Calculated properties

HgZnSTe in R3m, (11-20) surface, film 4.3 angstroms in thickness by MACE-MPA-0 (machine-learned potential) -> surface energy 0.12 J/m2
PtPdSi2 in Pmn21, Zn substituting for Pt, 12.5% Zn by GGA-PBEsol -> density of states within about 0.4 eV of the Fermi level 0.280 states/eV per atom
A15-type V3Ge, neutral vacant Ge site, 32-atom host supercell, V-rich regime by RPBE (remark: doubtful: it includes the strain energy of another functional's geometry) -> formation energy 2.90 eV
In2PAs in R3m, neutral As vacancy (site 2 of 2), 32-atom cell by GGA-PBEsol -> mean outward shift of the defect site's first shell of neighbours -0.216 Å, largest shift of a host atom 0.599 Å
TiSnSe4 in P3m1, Bi substituting for Sn, 1 in 4 by PBE+D3(BJ) -> substitution energy 1.03 eV
4H-elemental silver, (0001) surface, film 4.8 angstroms in thickness by GGA-PBE (remark: doubtful) -> density of states within about 0.2 eV of the Fermi level 0.297 states/eV per atom
CoAlO3 in R-3 by optB88-vdW -> calculated widest gap near the Fermi level 1.254 eV, calculated gap between filled and empty levels 1.254 eV
MoHfN2 in P-6m2, (11-20) surface, film 7.2 angstroms in thickness by GGA-PBE -> density of states within about 0.2 eV of the Fermi level 0.316 states/eV per atom